Sc5FeSe6 (P-31m), on the lattice of Sc5FeTe6
functional: r2SCAN meta-GGA
total magnetic moment per atom: 0.3 μB per atom

TaNb2Co2Mo (Cmmm), on the lattice of TaNb2W2Mo
functional: PBEsol+SOC
total magnetic moment per atom: 0.4 μB per atom

LiFeF6 (P312)
functional: GAM
total magnetic moment per atom: 0.4 μB per atom

FeRuRhGe (F-43m)
functional: HISS
total magnetic moment per atom: 1.2 μB per atom

MoMnIrSi (Imm2)
functional: vdW-DF-C09
total magnetic moment per atom: 0.5 μB per atom

Ni2AuAg (Fm-3m)
functional: r²SCAN+SOC
total magnetic moment per atom: 0.2 μB per atom

MgMoNi2C (P4/mmm)
functional: DFT (PBEsol)
total magnetic moment per atom: 0.3 μB per atom

paramontroseite VO2 (Pnma)
functional: optB86b-vdW+SOC
total magnetic moment per atom: 0.3 μB per atom

VCu3 (Pm-3m)
functional: r2SCAN meta-GGA
total magnetic moment per atom: 0.8 μB per atom

CeCo2P2 (I4/mmm)
functional: r2SCAN meta-GGA
remark: doubtful
total magnetic moment per atom: 0.3 μB per atom

Pd3FeZn2 (P4/mmm)
functional: DFT-LDA
total magnetic moment per atom: 0.5 μB per atom

Co2PdPt5 (I4/mmm)
functional: DFT (PBEsol)
total magnetic moment per atom: 0.7 μB per atom

Mn2C (Pnnm)
functional: r²SCAN+rVV10
total magnetic moment per atom: 1.7 μB per atom

Fe2IrAl3 (P4/mmm)
functional: rev-vdW-DF2
total magnetic moment per atom: 0.2 μB per atom

1T-VTe2 (P-3m1), -3% biaxial strain in the (0001) plane
functional: r²SCAN+D3(BJ)+SOC
total magnetic moment per atom: 0.5 μB per atom

BaNi2Sn2O7 (I4/mmm)
functional: r²SCAN+rVV10
remark: not the ground state
total magnetic moment per atom: 0.3 μB per atom

Ni5Ag (Cmmm)
functional: r²SCAN+rVV10
total magnetic moment per atom: 0.6 μB per atom

MnCo2In (Fm-3m)
functional: r2SCAN meta-GGA
remark: doubtful: the cells may be in different spin or electronic states, so their differences needn't come from the stated change
total magnetic moment per atom: 1.4 μB per atom

stannite Cu2CoGeSe4
functional: SCAN+rVV10
total magnetic moment per atom: 0.0 μB per atom

Ru2Si (P-62m), on the lattice of Pd2Si
functional: mBEEF
total magnetic moment per atom: 0.3 μB per atom

Sc3VO4Br4 (Fmm2), at 6 GPa
functional: HSE06+D3(BJ)
total magnetic moment per atom: 0.2 μB per atom

Er2BiS2 (I4/mmm)
functional: MGGAC
total magnetic moment per atom: 1.4 μB per atom

Mn2GaC MAX phase (P63/mmc)
functional: DFT (PBEsol)
total magnetic moment per atom: 0.8 μB per atom

Sr2FeO2F2 (I4/mmm)
functional: r2SCAN meta-GGA
total magnetic moment per atom: 0.5 μB per atom

Mg3Mn2HgS6 (P3m1)
functional: TASK
remark: not the ground state
total magnetic moment per atom: 0.8 μB per atom

MnCo2In3 (P4/mmm)
functional: r2SCAN meta-GGA
total magnetic moment per atom: 0.9 μB per atom

FeNi4 (Immm)
functional: r²SCAN+SOC
total magnetic moment per atom: 1.1 μB per atom
experimental value: Ni0.8Fe0.2 (alloy, Fm-3m): saturation moment per atom = 1 μB

MnCdCl2 (C2/m)
functional: r2SCAN meta-GGA
total magnetic moment per atom: 0.0 μB per atom

LaFe2Al (R-3m)
functional: AM05+SOC
total magnetic moment per atom: 0.8 μB per atom

Sc3Mn2Zn (P4/mmm)
functional: PBEsol+SOC
total magnetic moment per atom: 0.6 μB per atom

Ce2TeH4 (R-3m)
functional: DFT (PBEsol)
total magnetic moment per atom: 0.3 μB per atom

AgCuF6 (R-3), +1.2% biaxial strain in the (11-20) plane
functional: DFT (PBEsol)
total magnetic moment per atom: 0.0 μB per atom